Computed values

The reaction N-H* + Sn(NMe2)4 → N-Sn(NMe2)3* + HNMe2 (first ligand exchange) on Si(100)-(2×1) fully terminated by H–Si–Si–NH$_2$ dimers, all oriented the same way along the row (1.18 nm² cell) was studied in rev-vdW-DF2//r2SCAN+rVV10 (remark: not checked against measurements), where its adsorption energy before reaction (negative if bound) equals -0.82 eV, its reaction energy (from the separated reactants to the separated products) equals -0.54 eV, its reaction energy (from the separated reactants to the separated products, at the best site found) equals -0.70 eV, its reaction energy (from the separated reactants to the adsorbed products, before desorption) equals -0.77 eV and its desorption energy of the gaseous product equals 0.23 eV.
the aqueous cleavage of the Si-O bond of SiF3-OSiH3 (a cluster model of SiO2) by NH2OH (by its O) (3 further explicit waters, etchant at 1 mol/L, associative path) was studied in ωB97M-V/SMD//B3LYP-D4 (remark: this method missed its lab check), where its Gibbs energy of the third intermediate relative to the separated reactants (adduct, 25 °C) equals -14.4 kJ/mol, its Gibbs energy of the fourth intermediate relative to the separated reactants (adduct, 25 °C) equals 17.5 kJ/mol, its Gibbs energy of the fifth intermediate relative to the separated reactants (adduct, 25 °C) equals 8.8 kJ/mol, its Gibbs energy of the sixth transition state relative to the separated reactants (Si-O breaks, 25 °C) equals 17.0 kJ/mol and its Gibbs energy of the product complex relative to the separated reactants (25 °C) equals -7.3 kJ/mol.
A Ga atom (bonded to 4 O at 1.80 to 1.90 Å) in a-InGaZnO (In:Ga:Zn = 10:1:1) (defect-free, quenched sample 6) was studied in r2SCAN with semicore states (remark: such values missed their lab check; a learned potential made the glass; the sign means little, as η is near 1), where its quadrupole coupling C_Q of ⁷¹Ga equals 12.9 MHz.
Li_i in amorphous Ru$_{80}$P$_{20}$ (relaxed from the largest voids, mean over sites) was studied in r2SCAN meta-GGA (remark: this method missed its lab check; a learned potential made the glass; single hops understate the barrier to diffusion), where its barrier of the easiest single hop equals 1.24 eV.
Within binary-encounter-Bethe (BEB) theory on G0W0 levels//ωB97X-D3(BJ), gaseous Hf(SiH3)(OMe)3 (name: trimethoxo(silyl)hafnium) (remark: not checked against measurements) is found to have a total electron-impact ionization cross section at 70 eV of 24.1 Å², a total electron-impact ionization cross section at 100 eV of 23.4 Å², a total electron-impact ionization cross section at 200 eV of 18.7 Å², a total electron-impact ionization cross section at 500 eV of 11.0 Å² and a total electron-impact ionization cross section at 1000 eV of 6.71 Å².
the transition state in the aqueous cleavage of the Hf-O bond of Hf(OH)3-OZr(OH)3 (a cluster model of doped or mixed HfO2) by OH⁻ (3 further explicit waters, etchant at 1 mol/L, hydrolysis; at this point: Hf-O breaks) was studied in B3LYP-D4/C-PCM, where its magnitude of the imaginary frequency equals 81 cm-1.
An ordered monolayer of the carboxylic acid C8H8O2 (R-COOH → RCOO* + ½ H2, R = benzyl) on (111) face of bare aluminum (4.84 molecules per nm², 2 per cell) was studied in optB88-vdW on rev-vdW-DF2 geometries (remark: not checked against measurements; noisy by about 0.05 eV), where its work function of the uncoated surface equals 4.21 eV.
Within TASK on r2SCAN+rVV10 geometries, the short-circuited Mo(110)/Pca2_1-ZrO$_2$(001)/Mo(110) heterostructure (10 cation planes thick, bcc Mo strained to fit the film, abrupt single-domain model, polarization counted from cubic fluorite) (remark: not checked against measurements) is found to have an out-of-plane electric field in the film (negative if it opposes the polarization) of -0.1 MV/cm.
the first intermediate in the aqueous cleavage of the Si-Si bond of SiF2-Si on an edge of a ten-atom cage cut from silicon and capped with H, as on a (100) face (a cluster model of silicon) by F⁻ with NH4⁺ (3 further explicit waters, etchant at 1 mol/L, its parts already together, associative path; at this point: adduct) was studied in B3LYP-D4/C-PCM, where its Si-Si distance (bond to the leaving group) equals 2.359 Å.
Sn in place of one Si atom 4.5 Å below the Si-terminated hexagonal MoSi2(10-11) surface was studied in rev-vdW-DF2 (remark: this method missed its lab check on pure metals), where its substitution energy (Sn taken from solid α-Sn, Si returned to solid Si) equals 1.98 eV.
A Ga atom (bonded to 4 O at 1.82 to 1.90 Å; 3.2 Å from the defect's centre; 3.5 Å into the amorphous InGaZn4O7 from the interface) at an O vacancy with added N (charge +2; spin moment 1 μB; 0.6 Å into the amorphous InGaZn4O7 from the interface) in a stack of amorphous Al$_2$O$_3$ film on amorphous InGaZn$_4$O$_7$ was studied in PBEsol ΔSCF on HSE06 geometries (remark: atoms' shifts narrowly missed their lab check; one small model of the interface; the mean of any spin-split line; includes a wider rearrangement of the stack), where its core-level Ga 2p binding-energy shift (relative to the mean line inside the amorphous InGaZn4O7 without the defect) equals 0.42 eV.
Within ωB97M-V//ωB97X-D3(BJ), the gas-phase protolysis Pt(CH3)2(CO)2 + HBr → Pt(CH3)Br(CO)2 + CH4 is found to have a Eckart tunneling factor at the highest transition state (100 °C) of 2.3, a Eckart tunneling factor at the highest transition state (200 °C) of 1.6, a Eckart tunneling factor at the highest transition state (300 °C) of 1.4 and a Eckart tunneling factor at the highest transition state (400 °C) of 1.3.
Within harmonic transition-state theory on optB88-vdW//rev-vdW-DF2, fluorine transfer from adsorbed Al(N(CH$_3$)$_2$)F to the Al-terminated NiAl(100) surface leaving adsorbed Al(N(CH$_3$)$_2$) (remark: the same calculation in rev-vdW-DF2 missed its lab check on barriers) is found to have a log10 of the forward rate constant in s⁻¹ (200 °C) of 6.6, a log10 of the forward rate constant in s⁻¹ (300 °C) of 7.6, a log10 of the forward rate constant in s⁻¹ (400 °C) of 8.3 and a log10 of the backward rate constant in s⁻¹ (300 °C, per site at unit coverages) of 7.8.
The Ta interstitial in TiSi$_2$ (titanium disilicide) in Cmcm was studied in r2SCAN meta-GGA (remark: not checked against measurements; it pushes an atom of Ti off its site), where its solution energy (against bulk Ta) equals 4.71 eV.
Within LAK on r2SCAN geometries, a Ga atom (neighbours O at 1.82, 1.83 and 1.84 Å; H at 1.70 Å; nearest metal Zn at 3.03 Å; 1.7 Å from the defect) at an O vacancy holding one H (charge 0; as H on metal; the missing O was bonded to 2 Ga and 1 Zn; nearest metals Zn at 1.6 Å, Ga at 1.9 Å, Ga at 2.1 Å, Zn at 3.1 Å and Zn at 3.5 Å) in amorphous oxide of Ga and Zn in the atomic ratio 1:2 (remark: not checked against measurements; a learned potential made the glass; the isotropic part lacks core polarization; this form is never the stable one in HSE06) is found to have an isotropic ⁶⁹Ga hyperfine coupling of 107 MHz, a principal ⁶⁹Ga hyperfine value (smallest in size) of 98.0 MHz, a principal ⁶⁹Ga hyperfine value (middle in size) of 99.0 MHz and a principal ⁶⁹Ga hyperfine value (largest in size) of 122 MHz.
An O atom (bonded to 2 Ga and 1 Zn; to 2 Ga and 2 Zn without the defect; 1.90 Å from the defect) at interstitial H (charge +1; as a hydroxyl; nearest metals Zn at 2.5 Å, Ga at 2.5 Å, Zn at 2.5 Å, Zn at 2.6 Å and Ga at 2.8 Å) in amorphous oxide of Ga and Zn in the atomic ratio 1:1 was studied in HSE06 on r2SCAN geometries (remark: such values missed their lab check; a learned potential made the glass; includes a lasting rearrangement of the glass), where its quadrupole coupling C_Q of ¹⁷O equals 5.32 MHz.